Simulation summary

[mBJ] CdS5Zn4 in P3m1, +1% biaxial strain in the (0001) plane: conduction-band effective mass = 0.38 m_0
[PBE+D3(BJ)] Sn3ReS6Se2 in P3m1: formation energy from the elements = -0.2 eV/atom
[vdW-DF-cx] C2HfSiTa2 in P-3m1, at 10 GPa: V/N = 13 Å³ per atom
[DFT (PBE)] Al3N4Sc in Cm: computed bandgap energy = 3.6 eV
[DFT (PBE)] hexagonal WO3 in P6/mmm: computed smallest valence-to-conduction band gap at the same k-point = 1.363 eV; vs expt.: WO3 (P21/c): smallest direct gap 3.5 eV (direct optical gap, photoelectrochemical)
[DFT (PBEsol)] B27 SiTi, +1.5% biaxial strain in the (010) plane: V/N = 15 Å³ per atom
[GW (G0W0@LDA)] cubic perovskite BaO3Ti, -0.75% biaxial strain in the (110) plane: computed smallest valence-to-conduction band gap at the same k-point = 3.241 eV; vs expt.: unstrained BaO3Ti (Pm-3m): band gap 3.41 eV (thermal gap from high-temperature equilibrium conductivity (above 600 C), conductivity minimum vs PO2)
[PET-OMat-S (machine-learned potential)] Sn5SiGe6 in P31m, +2% biaxial strain in the (0001) plane: V/N = 29 Å³ per atom
[MACE-MPA-0 (machine-learned potential)] EuH2 in Pnma: formation energy from the elements = -0.7 eV/atom
[PET-OMat-S+D3(BJ) (machine-learned potential)] Al3N8V3 in Pm: formation energy from the elements = -0.9 eV/atom
[DFT (PBEsol)] TiZrCN in P4/mmm, +1.5% uniaxial strain along [100]: lowest q = 0 optical phonon frequency ν_opt (minus sign if imaginary) = 229.3 1/cm
[DFT (PBEsol)] K2Sb2TiS6 in P-3: volumetric mass density = 3.371 g/cm³, mean nearest-neighbour (NN) spacing = 2.607 Å, unit-cell edge length a = 6.626 Å, lattice parameter c = 7.281 Å, average of the 6 shortest interatomic distances from the Ti site = 2.445 Å
[r²SCAN+rVV10] NbO6SnSr2 in C2/m (remark: doubtful: it includes the strain energy of another functional's geometry): formation energy from the elements = -2.8 eV/atom
[DFT (PBE)] fcc Co, +1.5% uniaxial strain along [111]: unit-cell edge length a = 3.528 Å, volumetric mass density = 8.915 g/cm³, mean nearest-neighbour (NN) spacing = 2.480 Å, shortest Co–X distance (X in the first shell) = 2.480 Å, first-shell Co bond distance (max.) = 2.510 Å, average lateral strain = -0.323 %; vs expt.: unstrained Co (fcc, Fm-3m): a = 3.544 Å (high-temperature phase), density 8.8 g/cm³ (298 K)
[DFT (PBEsol)] Sn7Ge2Si7 in P3m1, at 3 GPa: computed bandgap energy = 0.0 eV
[DFT (PBE)] GeHfO4 in I-4m2: volumetric mass density = 6.913 g/cm³, mean nearest-neighbour (NN) spacing = 1.950 Å, unit-cell edge length a = 3.852 Å, lattice parameter c = 10.20 Å, average of the 6 shortest interatomic distances from the Ge site = 1.948 Å